First-principles data

We ran r2SCAN on CuLaSn2 (Cmcm) and found that its imaginary part of the interband dielectric function at 0.5 eV is 74, its imaginary part of the interband dielectric function at 0.75 eV is 46, its imaginary part of the interband dielectric function at 1 eV is 33, its imaginary part of the interband dielectric function at 1.25 eV is 29, its imaginary part of the interband dielectric function at 1.5 eV is 27 and its imaginary part of the interband dielectric function at 2 eV is 20.
When Co3Zn2 (R-3m) is calculated with r2SCAN, the imaginary part of the interband dielectric function at 3 eV is 16 and the imaginary part of the interband dielectric function at 5 eV is 8.4.
When Ca3RhSi3 (Cmcm) is calculated with r2SCAN, the imaginary part of the interband dielectric function at 3 eV is 8.8 and the imaginary part of the interband dielectric function at 5 eV is 7.4.
We ran r2SCAN on AlCuNiZr (F-43m) and found that its imaginary part of the interband dielectric function at 0.5 eV is 6.1, its imaginary part of the interband dielectric function at 0.75 eV is 54, its imaginary part of the interband dielectric function at 1 eV is 40, its imaginary part of the interband dielectric function at 1.25 eV is 29, its imaginary part of the interband dielectric function at 1.5 eV is 22 and its imaginary part of the interband dielectric function at 2 eV is 14.
We ran r2SCAN on Al2GaV (I-4m2) and found that its imaginary part of the interband dielectric function at 0.5 eV is 16, its imaginary part of the interband dielectric function at 0.75 eV is 15, its imaginary part of the interband dielectric function at 1 eV is 15, its imaginary part of the interband dielectric function at 1.25 eV is 16, its imaginary part of the interband dielectric function at 1.5 eV is 25 and its imaginary part of the interband dielectric function at 2 eV is 21.
When Al4BaLa (F-43m) is calculated with r2SCAN, the imaginary part of the interband dielectric function at 0.5 eV is 63, the imaginary part of the interband dielectric function at 0.75 eV is 78, the imaginary part of the interband dielectric function at 1 eV is 44, the imaginary part of the interband dielectric function at 1.25 eV is 38, the imaginary part of the interband dielectric function at 1.5 eV is 32 and the imaginary part of the interband dielectric function at 2 eV is 19.
When AuLaPt (C2/m) is calculated with r2SCAN, the imaginary part of the interband dielectric function at 3 eV is 14 and the imaginary part of the interband dielectric function at 5 eV is 8.2.
We ran r2SCAN on InMg6Rh (R-3m) and found that its imaginary part of the interband dielectric function at 3 eV is 12 and its imaginary part of the interband dielectric function at 5 eV is 3.3.